First-principles data

Within r2SCAN+SOC, V substituting for Ti (next to 3 Al, 12 Mn and 1 Ti) in Ti3Mn8Al [P3m1] (1 in 9) (remark: doubtful: it includes the strain energy of another functional's geometry) is found to have a ΔE_sub of 0.6 eV.
Within r2SCAN meta-GGA, an Au_Ni center (6-fold site) in CaNi5In [C2/m, monoclinic] (1/30 substitution) is found to have a ΔE_sub of -0.3 eV.
Within BEEF-vdW, a Cd_Ni center in B2 NiAl (1/16 substitution) is found to have a ΔE_sub of 2.7 eV.
Within HSE06 hybrid DFT, Sc substituting for Ta (site 2 of 2) in Ta2NbWS8 [P3m1] (1 in 6) (remark: doubtful: it includes the strain energy of another functional's geometry) is found to have a ΔE_sub of -0.2 eV.
Sr substituting for Nb in A15 Nb3Pt [Pm-3n] (1 in 24) was studied in r2SCAN+D3(BJ)-ATM, where its ΔE_sub equals 3.2 eV.
Within r2SCAN+D3(BJ)-ATM, an In_Mg center (site 2 of 2) in Mg3ZnO4 [C2/c, monoclinic] (1/12 substitution) (remark: doubtful: it includes the strain energy of another functional's geometry) is found to have a ΔE_sub of 5.6 eV.
A Si_Al center (site 3 of 3) in ScAlN2 [C2/m, monoclinic] (1/8 substitution) was studied in r2SCAN meta-GGA, where its ΔE_sub equals 2.3 eV.
P substituting for S in MgHg3S4 [P-43m] (1 in 32) was studied in PET-OMat-S (machine-learned potential), where its ΔE_sub equals 1.4 eV.
Within GGA-PBEsol, a Fe_Cr center in TaCrGa [C2/m, monoclinic] (1/12 substitution) is found to have a ΔE_sub of -0.2 eV.
A Cu_Pd center (site 1 of 4) in Pd9Al2Bi [P4/mmm, tetragonal] (1/36 substitution) was studied in GGA-PBEsol, where its ΔE_sub equals 0.6 eV.
As substituting for Si (site 2 of 2) in Mg2Si [P-62m] (1 in 18) was studied in DFT-LDA (remark: doubtful: it includes the strain energy of another functional's geometry), where its ΔE_sub equals -1.3 eV.
A Cd_Al center in Rh6Al2B [Fm-3m, cubic] (1/8 substitution) was studied in MACE-MPA-0 (machine-learned potential), where its ΔE_sub equals 1.8 eV.